Simulation summary

- Li₂PbO₂ in Fdd2: DFT-PBE formation energy -1.43 eV/atom
- Bi₃TeBr₇ in R3m: HSE06+D3 formation energy -0.67 eV/atom
- KNaTiO₃ in C2/c: r²SCAN+rVV10 formation energy -2.71 eV/atom
- Pb₂PoTe in P4/mmm: r²SCAN+rVV10 formation energy -0.41 eV/atom
- Ba₂La₂N₃Br in R3̄m: r²SCAN+rVV10 formation energy -1.50 eV/atom
- NaBiS₂ in P4/nmm: r²SCAN+rVV10 formation energy -0.82 eV/atom
- Nd₄Ti₃O₁₂ in R3̄: DFT-PBEsol formation energy -3.37 eV/atom
- Tc2AlSi2 in I4/mmm: DFT-r2SCAN formation energy -0.62 eV/atom
- LuCuSi in P6₃/mmc: DFT-r2SCAN formation energy -0.69 eV/atom
- HfTe in P-6m2: r²SCAN+D4 formation energy -0.79 eV/atom
- Ni4Ge3P9 in Cm, no spin: DFT-r2SCAN formation energy -0.27 eV/atom
- 3R-NbS₂: DFT-r2SCAN formation energy -1.21 eV/atom; vs measured: NbS2 (phase not stated): formation enthalpy = -356 kJ/mol (298.15 K)